{"compound": "monoclinic La6IrP2Se3", "space_group": "C2/m", "method": "r²SCAN+rVV10", "E_form [eV atom⁻¹]": -1.90}
{"compound": "cubic Pa3PuO8", "space_group": "Pm-3m", "method": "DFT-r2SCAN", "E_form [eV atom⁻¹]": -3.87}
{"compound": "tetragonal SrIrSn2Ge", "space_group": "I4mm", "method": "DFT-r2SCAN", "E_form [eV atom⁻¹]": -0.54}
{"compound": "monoclinic SrCa2SnS4", "space_group": "P2/m", "method": "r²SCAN+rVV10", "E_form [eV atom⁻¹]": -1.94}